DFT results

We ran DFT-LDA on LaSn3P4 (Pm-3m) and found that its E_form is -0.3 eV per atom. We ran AM05 on KRbGeAs2 (Ima2) (remark: doubtful) and found that its electron band mass is 0.17 mₑ. We ran optB86b-vdW on NaFeTiS4 (Cm) (under 2.5 GPa) and found that its total magnetic moment per atom is 0.1 μ_B/atom. When Ti6Ga2N (P-3m1) is calculated with HSE12s, the mean density of states in a window of roughly ±0.2 eV centred on EF is 0.754 states/eV per atom. When LaAs2O4I (P4/mmm) is calculated with SevenNet-0 (machine-learned potential), the mean atomic volume is 18 Å3/atom. When AgCdInSe3 (Cm) is calculated with r2SCAN meta-GGA (remark: without LO-TO splitting), the highest Γ-point phonon frequency is 221 cm-1. We ran HSE06 hybrid DFT on 3R-AgInO2 (under uniaxial strain of +2.4% in the [1-100] direction, other dimensions fixed) and found that its avg. NN distance rNN is 2.116 Å, its distance from indium to the closest atom in its first coordination shell is 2.187 Å and its maximum first-shell In–neighbour separation r_max is 2.214 Å. When tetragonal SrHfO3 (I4/mcm) (+1% (001) biaxial strain) is calculated with r2SCAN meta-GGA, the mean atomic volume is 14 Å3/atom.